First-principles data

## the gas-phase dissociative ionization e⁻ + BCl(NMe2)2 → BCl(NMe2) + NMe2⁺ (rearranged) + 2 e⁻
B2GP-PLYP-D3(BJ)//ωB97X-D3(BJ) results
remark: not checked against measurements
0 K thermochemical threshold energy: 10.44 eV

## gas-phase dissociative ionization e⁻ + GeCl3(hfac) → GeCl3⁺ + hfac + 2 e⁻, hfac: hexafluoroacetylacetonato
PBE0-D3(BJ)//ωB97X-D3(BJ) results
remark: not checked against measurements
0 K thermochemical threshold energy: 11.33 eV